DFT results

Sc3Mn2PdGe3 [Amm2] was studied in PBEsol+SOC (remark: not the ground state), where its total magnetic moment per atom equals 0.46 μ_B/atom.
Within DFT-HSE06, a (11-20) slab of IrCo2Ni [P-6m2] (5.2 Å thick film) is found to have a total magnetic moment per atom of 1.54 μ_B/atom.
Within DFT-PBEsol, a (100) slab of CrSi (chromium monosilicide) [P4/nmm] (10.5 Å thick film) is found to have a total magnetic moment per atom of 0.24 μ_B/atom.
Ti4Ag5Au [Amm2] was studied in N12, where its total magnetic moment per atom equals 0.11 μ_B/atom.
A (100) slab of RuIr3Co [C2/m] (9.7 Å thick film) was studied in DFT (LDA), where its total magnetic moment per atom equals 0.30 μ_B/atom.
A (110) slab of CoNiCu [P4mm] (3.5 Å thick film) was studied in DFT-HSE06, where its total magnetic moment per atom equals 1.00 μ_B/atom.
Within vdW-DF, Co2AgCu [I4/mmm] is found to have a total magnetic moment per atom of 0.85 μ_B/atom.
MgVO3 [Cmcm] was studied in PBEsol+SOC, where its total magnetic moment per atom equals 0.20 μ_B/atom.